## scandium oxide ScO2 [P-1], +2% uniaxial strain along [001]
r²SCAN results
frequency of the lowest Γ-point optical mode (negative values denote imaginary frequencies): 81.36 cm⁻¹

## IrPt2Al2 [P-3m1], at 5 GPa
HSE06 results
atomic volume: 15 Å³ per atom

## ordered Mg0.75Cd0.25S [P-43m]
LDA results
highest zone-center phonon frequency of the computed cell: 351.9 cm⁻¹

## iron platinum silicide FePtSi2 [P4/mmm]
HSE06 results
density of states within about 0.2 eV of the Fermi energy: 0.204 states/eV per atom
spin polarisation near the Fermi level: 12.77 %
largest atomic spin magnetic moment: 2.144 μB